First-principles data

According to RPBE, B transport along the Σ9 (114) symmetric [1-10]-tilt grain boundary in face-centered cubic Rh (remark: the same calculation in r2SCAN missed its lab check) has a segregation energy, E_seg, with respect to the most stable bulk site in Rh (negative for attraction) of -0.52 eV.
At the PBEsol level, La diffusion along the coincidence interface of Rh(111) with Al-terminated α-Al2O3(0001) (matched at 3:1 surface cells, rotated by 30°, Al2O3 strained by -2.2% and -2.2%) (remark: the same calculation in r2SCAN missed its lab check; an idealized interface; the cell's two interfaces act on each other across the thin layer) shows a segregation energy, E_seg, with respect to the most stable bulk site in Rh (negative for attraction) of -2.99 eV.